Calculated properties

Task: estimate the r2SCAN with half a core hole result for an O atom (neighbours Ga at 1.83 Å (which has 4 O), Zn at 2.00 Å (4 O), In at 2.05 Å (4 O)) in amorphous InGaZnO4 (defect-free, quenched sample 7, rearranged to a lower form, 1 eV broadening, energy scale calibrated to ZnO's measured peak) (remark: such values missed their lab check; a learned potential made the glass).
Answer: O K-edge absorption onset at a cross section of 0.25 Mb 531.68 eV, center of gravity of the O K-edge absorption from 528 to 548 eV 538.73 eV, energy of the 1st of 3 peaks in the oxygen K-edge X-ray absorption spectrum 534.1 eV, photon energy of O K-edge absorption peak 2 of 3 536.4 eV and hν at O K-edge XAS peak 3 of 3 545.4 eV